Calculated properties

F⁻-induced scission of the Si-Cl bond of the halogen-etched Si model cluster Si(SiH₃)₃-Cl in water, associative attack at 1 molar etchant, with 3 more water molecules included explicitly by LC-ωPBE-D3(BJ)/SMD//B3LYP-D4 (remark: this method missed its lab check; rough, as its top isn't a saddle) -> Gibbs energy barrier at 25 °C (largest rise from the reactants or any minimum reached first) 34.6 kJ/mol, log10 of the Eyring rate per bond in s⁻¹ (25 °C, 1 mol/L of etchant) 6.7
amorphous ternary oxide containing gallium and zinc in a mole ratio of 1 to 2, O atom (bonded to 1 Ga and 2 Zn at 1.83 to 1.97 Å), defect-free, melt-quenched sample 5 by HSE06 on r2SCAN geometries (remark: such values missed their lab check; a learned potential made the glass; the sign means little, as η is near 1) -> quadrupole coupling C_Q of ¹⁷O 4.36 MHz
antipolar Pbca phase of ZrO₂ with Ca and W substituted on 3.12% and 3.12% of the cation sites, respectively, fully relaxed Zr₃₀CaWO₆₄ supercell, one special quasi-random structure by r2SCAN+rVV10 -> volume per cation site 33.68 Å³
β-gallium oxide (C2/m), In(Ga)–V(Ga) complex, q = -3, on the Ga site (4 O, 1.84–1.87 Å), the Ga site (4 O, 1.84–1.87 Å), the Ga site (4 O, 1.84–1.87 Å) and the Ga site (6 O, 1.94–2.08 Å) by r2SCAN -> Bader charge of O (mean over 2 atoms 1.5 Å from the defect's centre) -1.32 e, Bader charge of Ga (one atom 1.5 Å from the defect's centre) 2.00 e, Bader charge of Ga (one atom 1.9 Å from the defect's centre) 1.96 e, Bader charge of O (one atom 2.1 Å from the defect's centre) -1.32 e, Bader charge of O (one atom 2.4 Å from the defect's centre) -1.30 e, Bader charge of O (one atom 2.7 Å from the defect's centre) -1.33 e
niobium trialuminide (I4/mmm), point defect Cu(Nb), chemical potentials bounded by the elemental phases or spontaneous vacancy formation, competing compounds not considered by r2SCAN (remark: not checked against measurements) -> solution energy (Nb-rich, Cu from bulk Cu) 2.55 eV, solution energy (Al-rich, Cu from bulk Cu) 0.63 eV
Cu occupying Ru sites at the coincidence-lattice interface of RuAl(110) against Ta-terminated TaN(0001) (WC structure), solute on the most compressed Ru site, one per 1.51 nm², 6:10 cell match, 24.7° rotation, TaN strain 1.6% and -0.5% by r2SCAN (remark: not checked against measurements; an idealized interface, with no sites tried inside the TaN) -> segregation energy from a substitutional site in bulk RuAl (negative if bound) 0.44 eV
wurtzite GaN (P63mc), As on N's site next to F on N's site, charge +1, spin 1/2, about C1 symmetry, nucleus: Ga with 4 N at 1.94 to 1.96 Å, 3.15 Å from the atom with the most spin by PBEsol on HSE06 geometries (remark: this charge is never the stable one; the isotropic part lacks core polarization) -> isotropic ⁶⁹Ga hyperfine coupling a 53.3 MHz, axial ⁶⁹Ga hyperfine coupling b (A∥ = a + 2b) 3.13 MHz
3C-silicon carbide (F4̄3m), point defect Co(C), off-site Co (Co_i-vacancy-like), q = +2, spin moment 1 μB per defect, n_def = 1×10²⁰ cm⁻³, carrier scattering not included by r2SCAN + T-matrix and Boltzmann transport (remark: this method missed its lab check on dopants that give free carriers; the defect's scattering is probably a little low; leaves out scattering by the defect's spin or reorientation; may not be converged in the phonon mesh; rough, as a distortion around the defect is nearly unstable) -> lattice thermal conductivity at 300 K (with only the defect's force-constant change) 163 W/(m K)
the aqueous cleavage of the In-N bond of In(OH)2(H2O)-NH2 (a cluster model of InN) by HCl, 3 further explicit waters, etchant at 1 mol/L, its parts already together, a path on which the metal first binds the new group by ωB97M-V/SMD//B3LYP-D4 (remark: this method missed its lab check; includes the metal's uptake of water; the metal may hold too few waters) -> Gibbs energy of the reactant complex relative to the separated reactants (25 °C) -63.5 kJ/mol, Gibbs energy of the first transition state relative to the separated reactants (In-Cl forms, 25 °C) -46.2 kJ/mol, Gibbs energy of the intermediate relative to the separated reactants (with the bond whole and a new group other than water on the metal, 25 °C) -83.4 kJ/mol, Gibbs energy of the second transition state relative to the separated reactants (In-N breaks, 25 °C) -33.4 kJ/mol, Gibbs energy of the product complex relative to the separated reactants (25 °C) -57.6 kJ/mol
bare (110)-oriented RuAl surface, ordered monolayer of the sulfonic acid C12H26O3S (R-SO3H → RSO3* + ½ H2, R = dodecyl), 2-molecule cell, 3.19 molecules/nm² by BEEF-vdW on rev-vdW-DF2 geometries (remark: not checked against measurements; r2SCAN+rVV10's magnetism here may be an artefact) -> reaction energy per molecule (from the uncoated surface and the gas, negative if favourable) -2.10 eV, work function of the uncoated surface 4.91 eV
(Sr, Hf) co-substituted perovskite BaTiO₃ (4 Sr on Ba sites and 4 Hf on Ti sites per 8 formula units), one SQS supercell relaxed to zero stress, P1 symmetry, pseudocubic a ≤ b ≤ c by PBEsol (remark: not checked against measurements) -> lattice constant a 4.025 Å, lattice constant b 4.042 Å, lattice constant c 4.044 Å, volume per formula unit 65.80 Å³, mean bond angle at the anions that join octahedra 168.1 degrees, largest deviation of a cell angle from 90° 0.1 degrees
monoclinic hafnium oxide, point defect P(O), O_3c site, defect charge -1, off-site relaxation of P, n_def = 1×10²⁰ cm⁻³, without scattering by free carriers by HSE06 (partly with r2SCAN force constants) + T-matrix and Boltzmann transport (remark: the same calculation in r2SCAN missed its lab check on dopants that give free carriers; the defect's scattering is probably a little low; the host's anharmonic force constants fit less well than usual) -> mean phonon-defect scattering rate from the force-constant change alone (1.5 THz) 5.8 ns⁻¹, mean phonon-defect scattering rate from the force-constant change alone (2 THz) 36 ns⁻¹, mean phonon-defect scattering rate from the force-constant change alone (3 THz) 83 ns⁻¹, mean phonon-defect scattering rate from the force-constant change alone (4 THz) 81 ns⁻¹, mean phonon-defect scattering rate from the force-constant change alone (6 THz) 130 ns⁻¹, mean phonon-defect scattering rate from the force-constant change alone (8 THz) 130 ns⁻¹
vacancy-compensated Sc-doped Pca2₁ ZrO₂, Sc on 12.5% of cation sites and vacancies on 3.12% of O sites, (001) thin film, in-plane biaxial strain -2%, one Zr₂₈Sc₄O₆₂ quasirandom supercell, homogeneous ferroelectric switching with the path passing through the tetragonal polymorph by r2SCAN+rVV10 (remark: this method missed its lab check; the polar phase is strongly distorted; the path passes a structure below both polar states; real films switch at far lower fields) -> intrinsic coercive field from the path's steepest slope (forward) 8.5 MV/cm, intrinsic coercive field from the path's steepest slope (backward) 7.2 MV/cm
interstitial Ge in amorphous Mo₂C, inserted into the largest voids, then relaxed, average over sites by PBEsol on r2SCAN geometries (remark: the same calculation in r2SCAN missed its lab check; a learned potential made the glass; some hops end in hardly any well; some hops don't start from their lowest state; single hops understate the barrier to diffusion) -> barrier of the easiest single hop 1.86 eV, solution energy at the easiest hop's saddle (against bulk Ge) 2.79 eV
surface reaction Ti(CH₃)Cl₃(ads) + H(ads) → TiCl₃(ads) + CH₄(ads) on Si/Ti-terminated Ti₅Si₃(0001) by RPBE//rev-vdW-DF2 (remark: the program warned about an electronic state; a much lower path may exist) -> activation barrier from the separately adsorbed reactants 2.09 eV
bare InAs(110), band of the Mo-Cl stretch of Cl bonded to Mo (one mode per cell) at the reacting site after the step MoO2Cl2 → MoO2Cl* + Cl*, 1.6 nm² cell by rev-vdW-DF2 (remark: the product may have lower forms) -> harmonic wavenumber 430 cm-1
α-tellurium dioxide, point defect Pd(Te) by r2SCAN with HSE06 band edges (remark: less sure for a partly filled d or f shell; a charge may not be stable; the carriers may be the host's own; the host's gap may be too narrow) -> transition level above valence band (-3/-4) 3.94 eV, transition level below conduction band (-3/-4) 0.23 eV
zinc-blende cadmium telluride (F4̄3m), point defect Bᵢ by r2SCAN+rVV10 (remark: the spin is unsure; a lower state may be missing) -> unpaired electrons (charge +3) 0.0, unpaired electrons (charge +1) 0.0, unpaired electrons (charge 0) 1, unpaired electrons (charge -1) 0.0, local moment on the B atom (charge 0, in its PAW sphere) 0.14 μB
trimethyl(methylcyclopentadienyl)platinum on clean titanium (0001), adsorbed as the whole molecule, 0.84 per square nanometre by rev-vdW-DF2 (remark: the program warned about an electronic state; partly dissociated, with a bond stretched by over 18%; at best metastable, as a reacted form is lower in r2SCAN+rVV10) -> shortest bond from adsorbate Pt to surface Ti 2.62 Å
single interstitial Y atom in a-SiBCN:H with 8% H, Fermi energy at midgap by r2SCAN+rVV10 on r2SCAN geometries (remark: not checked against measurements; the glass is a bond-switching model; the cell was lower at charge 0, which isn't counted; the guest binds to a flaw of the glass in some cells) -> most stable charge state 1 e
aqueous conversion of [Cu(C6H5O3)(H2O)4]⁺ (octahedral, doublet, ligand bound by 1 carbonyl O and 1 phenolic O) to [Cu(C6H5O3)(H2O)3]⁺ (square pyramidal, doublet, ligand bound by 1 carbonyl O and 1 phenolic O), balanced by liquid water; ligand, in any protonation state: maltolate by ωB97M-V/SMD//B3LYP-D4 with 12 explicit outer waters and a learned potential's vibrations (remark: not checked against measurements; unsure by about 10 kJ/mol) -> standard Gibbs energy change at 25 °C 12.0 kJ/mol
amorphous ternary oxide containing indium and gallium in a mole ratio of 1 to 5, O atom (bonded to 3 Ga at 1.86 to 1.93 Å), defect-free, melt-quenched sample 3 by HSE06 on r2SCAN geometries (remark: such values missed their lab check; a learned potential made the glass) -> quadrupole coupling C_Q of ¹⁷O 6.42 MHz
TaSi2 (P6222), free-standing 0.58 nm diameter [10-10] nanowire, 15 atoms per repeat, as Ta5Si10, 300 K, current along the wire by r2SCAN (remark: not checked against measurements; partly reconstructed from the ideal cut; another spin state competes) -> ballistic conductance (Fermi level shifted by -0.2 eV) 0.998 G₀, ballistic conductance (Fermi level shifted by -0.1 eV) 1.07 G₀, ballistic conductance (Fermi level shifted by +0.1 eV) 1.99 G₀, ballistic conductance (Fermi level shifted by +0.2 eV) 2.00 G₀
single Sb adatom on clean Si(100)-p(2×2) with buckled dimers by r2SCAN+rVV10 (remark: this method missed its lab check on barriers; the adatom is metastable, as it's lower once it enters or rearranges the surface; may depend on the cell and k-mesh) -> hopping diffusion barrier in the easiest direction 0.451 eV